Calculated properties

| Crystal | Case | Functional | Remark | C_Q(⁷¹Ga) [MHz] |
|---|---|---|---|---|
| amorphous Ga-Zn oxide (Ga:Zn = 1:1) | Ga atom (bonded to 4 O; 3.88 Å from the defect) at an O vacancy holding two H (charge 0; as two H on metals; the missing O was bonded to 2 Ga and 1 Zn; nearest metals Ga at 1.7 Å, Ga at 2.0 Å, Zn at 2.4 Å, Zn at 3.0 Å and Zn at 3.3 Å) | HSE06 on r2SCAN geometries | such values missed their lab check; a learned potential made the glass | 14.9 |
| amorphous In-Ga oxide (In:Ga = 1:5) | Ga atom (bonded to 4 O; to 5 O without the defect; 2.05 Å from the defect) at an O vacancy (charge 0; the missing O was bonded to 3 Ga; nearest metals Ga at 1.5 Å, Ga at 1.6 Å, Ga at 2.1 Å, Ga at 3.3 Å and Ga at 3.4 Å) | HSE06 on r2SCAN geometries | such values missed their lab check; a learned potential made the glass; the sign means little, as η is near 1 | 20.9 |